DFT results

Task: estimate the HSE06+D3 result for Al2Te2ClI (space group P1).
Answer: calculated band-gap energy 2.68 eV

Task: estimate the DFT (PBEsol) result for the (101) surface plane of tetragonal Ti2Ge (space group I4/mcm) (15.6 Å thick film).
Answer: density of electronic states g(E) within roughly 0.2 eV on either side of the Fermi level 0.751 states/eV per atom

Q: What does DFT (PBEsol) give for the Ar(i)^{0} defect in rhombohedral H6Cu3NiO6Cl2 (space group R-3m) (supercell size: 36 atoms, reference: pure elements) (remark: doubtful: the cells may be in different spin or electronic states, so their differences needn't come from the stated change)?
A: The formation energy E_f is 2.70 eV.

Q: What does DFT (PBEsol) give for the Ta(Hf) defect (next to 4 C and 2 N) in tetragonal Hf2NbCN2 (space group I4mm) (1 out of 10)?
A: The density of electronic states g(E) within roughly 0.4 eV on either side of the Fermi level is 0.302 states/eV per atom.

Task: estimate the hybrid DFT (HSE06) result for the F(i)^{0} defect in monoclinic YScGa2N4 (space group P2/m) (calculated in a cell of 32 atoms).
Answer: calculated max. energy gap near EF 2.115 eV and calculated energy gap between occupied and unoccupied states 0.000 eV

Q: What does hybrid DFT (HSE06) give for a (001) film of CaMgS2 (about 8 Å thick (on the ordered crystal's own axes), with Mn for the outermost Mg)?
A: The calculated band-gap energy is 3.13 eV.

Q: What does DFT (PBEsol) give for the (10-10) surface of Ag5Se (space group P-62m) (4.4 Å film)?
A: The surface energy γ is 1.08 J m⁻².

Task: estimate the hybrid DFT (HSE06) result for tetragonal SrNi2Ge2 (space group I4/mmm).
Answer: calculated band-gap energy 0.00 eV
As measured, it has a band gap of 0 eV (ThCr2Si2 type, a metal, no gap).

Q: What does hybrid DFT (HSE06) give for the (11-20) surface plane of trigonal IrCo3Ni2 (space group P3m1) (3.8 Å thick film)?
A: The calculated band-gap energy is 0.00 eV.

Q: What does HISS give for the (010) surface plane of monoclinic Li3SbNi2O6 (space group C2/m) (4.5 Å thick film) (remark: doubtful: it includes the strain energy of another functional's geometry)?
A: The surface energy γ is 1.43 J m⁻².

Task: estimate the DFT (PBEsol) result for Pb3SrO4 (space group Cmmm).
Answer: ΔHf -1.43 eV/atom

Q: What does r²SCAN+rVV10 give for the (100) surface plane of tetragonal RbNa2NiO2 (space group I4/mmm) (9.3 Å thick film)?
A: The maximum local spin moment is 0.861 μ_B.

Task: estimate the hybrid DFT (HSE06) result for a neutral Br-on-Au antisite in Cs4AuBr3 (space group Cmmm) (32-atom cell).
Answer: calculated max. energy gap near EF 4.064 eV and calculated energy gap between occupied and unoccupied states 4.064 eV

Q: What does r²SCAN+D3(BJ) give for monoclinic Ti2VSe6 (space group C2/m) (remark: doubtful: it includes the strain energy of another functional's geometry)?
A: The ΔHf is -1.12 eV/atom.

Task: estimate the SCAN result for C substituting for N (site 2 of 6) in ScAl2N3 (space group Cm) (16.7% C) (remark: doubtful).
Answer: M_tot per cell 0.250 μ_B and maximum local spin moment 0.075 μ_B

Q: What does MS-B86bl give for the (100) surface plane of Ruddlesden-Popper strontium orthotitanate (space group I4/mmm) (3.9 Å thick film) (remark: doubtful: it includes the strain energy of another functional's geometry)?
A: The surface energy γ is 0.73 J m⁻².

Task: estimate the DFT (r2SCAN) result for the W(Ge) defect in orthorhombic GeCu2O4 (space group Fddd) (1 out of 4).
Answer: substitution energy E_sub -1.00 eV

Task: estimate the DFT (PBEsol) result for a slab cut parallel to the (100) plane of CaCuP2 (film thickness ~10 Å, plane indexed on the ordered lattice, Y replacing the outermost Ca atoms).
Answer: nearest-neighbor distance averaged over all atoms 2.454 Å, thickness between the outermost atoms 8.577 Å and distance from a substituted site to the nearest host atom in the film 2.691 Å

Task: estimate the DFT (PBEsol) result for Cu substituting for Ta in M'-YTaO4 (space group P2/c) (1 in 4).
Answer: substitution energy E_sub 12.05 eV

Task: estimate the DFT (r2SCAN) result for the (001) surface plane of cubic NiSb2 (nickel diantimonide) (space group Pa-3) (6.2 Å thick film).
Answer: density of electronic states g(E) within roughly 0.2 eV on either side of the Fermi level 0.293 states/eV per atom

Q: What does MACE-MPA-0 (machine-learned potential) give for the v(O)^{0} defect (4-fold site) in tetragonal Ba2BiNbO6 (space group I4/m) (supercell size: 40 atoms, reference: pure elements)?
A: The formation energy E_f is 4.01 eV.

Task: estimate the MGGAC result for Ta2MoFe (space group Fm-3m) (remark: doubtful).
Answer: mean magnitude of the group velocity on the Fermi surface 3.983 10⁵ m/s

Q: What does hybrid DFT (HSE06) give for a neutral Ni vacancy (next to 8 Ni and 4 Sb) in HfNi6Sb (space group P4/mmm) (32-atom cell, from the pure elements) (remark: doubtful: it includes the strain energy of another functional's geometry)?
A: The formation energy E_f is 0.83 eV.

Q: What does HISS give for the (100) surface plane of tetragonal Rb2NiBr5 (space group I4mm) (18.6 Å thick film)?
A: The maximum local spin moment is 1.300 μ_B.